Simulation summary

Task: estimate the BEEF-vdW result for orthorhombic Cu3AsTe4 (Pmn21) (remark: doubtful: it includes the strain energy of another functional's geometry).
Answer: E_f -0.01 eV/atom

Task: estimate the DFT (PBEsol) result for monoclinic Na2ThAg2Se4 (C2/m).
Answer: E_f -1.01 eV/atom